DFT results

Crystal  Symmetry  Method  Result
MgInI2Cl  P4/mmm, no. 123  MACE-MPA-0 (machine-learned potential)  highest Γ-point phonon frequency of the simulation cell 341.5 cm^-1
TiV2SnS8  P2/m, no. 10  rVV10  DOS within ~0.4 eV of E_F 0.542 states/eV per atom; near-E_F spin polarization 62.66 %; VRH shear modulus G 24.16 GPa; Young's modulus E in the Hill approximation 60.98 GPa; maximum spin magnetic moment on a single atom 1.050 μB; ν_VRH 0.262
MgHg2Be3S6  Cm  DFT-PBEsol  low-frequency dielectric constant 10.8
LaPtGe3  I4mm, no. 107  hybrid DFT (HSE06)  computed E_g 0.00 eV